Simulation summary

| crystal | symmetry | case | method | result |
|---|---|---|---|---|
| O4 Si1 Sn1 | No. 3 | under uniaxial strain of +3% in the [100] direction | r2SCAN | mh* (harmonic average over directions) 5.633 m₀ |
| ZnGeO2 | P4/nmm | - | LDA | formation enthalpy -1.2 eV atom⁻¹ |
| W3MoTe8 | Pm | +2.25% uniaxial strain along [001] | PBE | DOS within ~0.4 eV of EF 0.295 states/eV per atom |
| MgCdCo4O6 | P3m1 | - | PBE | formation enthalpy -1.0 eV atom⁻¹ |